First-principles data

At the MACE-MPA-0 (machine-learned potential) level, L10 FeNi (remark: doubtful: the cell and its end members may not have kept one structure) shows a ΔE_mix vs. Fm-3m Ni and Fm-3m Fe of -110.2 meV/atom.
At the DFT (r2SCAN) level, L12 FeNi3 (Pm-3m) (remark: doubtful: the cell and its end members may not have kept one structure) shows a ΔE_mix vs. Fm-3m Ni and Fm-3m Fe of -314.8 meV/atom.